First-principles data

- strontium copper oxide (SrCu2O3) (space group Cmmm, no. 65): r2SCAN (remark: without LO-TO splitting) highest optical phonon frequency at Γ 601 cm-1
- Ag2ZnSiO4 (space group Pc, no. 7): r2SCAN (remark: without LO-TO splitting) highest optical phonon frequency at Γ 929 cm-1
- KMgBO3 (space group P2_13, no. 198): r2SCAN (remark: without LO-TO splitting) highest optical phonon frequency at Γ 1334 cm-1
- PrP3O9·3H2O (space group P-6, no. 174): r2SCAN (remark: without LO-TO splitting) highest optical phonon frequency at Γ 3725 cm-1